First-principles data

rev-vdW-DF2 predicts that the band of the O-H stretch of weakly hydrogen-bonded OH bonded to Si (the lower in wavenumber of 2 such; one mode per cell) at the reacting site before the step O-H* + Si(nPr)Cl3 → O-SiCl3* + C3H8 on (101)-oriented alpha-cristobalite SiO₂ with 4.9 Q3 Si-OH surface sites per nm² (1.6 nm² cell) has a d_avg of the bonds involved in the stretching mode of 0.981 Å.